First-principles data

| compound | system | functional | remark | result |
|---|---|---|---|---|
| bilayer of GaSe-type GaInSe2 (Se-Ga-In-Se from the bottom) in AbbA AccA stacking | stacking written from the bottom layer up, anion sites capitalized | LDA | not checked against measurements | energy relative to AbbA BaaB stacking 64.79 meV per unit cell; interlayer spacing between the facing atomic planes 3.736 Å; electrostatic potential step (vacuum above minus below) -403.1 mV |
| antiparallel bilayer of GaSe-type InS with its upper layer shifted 7/12 of the cell's long diagonal from AbbA AccA stacking | sites lettered from the bottom, anions in capitals, AbbA BaaB is at 1/3 | r2SCAN+rVV10 | not checked against measurements | energy relative to AbbA BaaB stacking 15.14 meV per unit cell; interlayer spacing between the facing atomic planes 3.085 Å |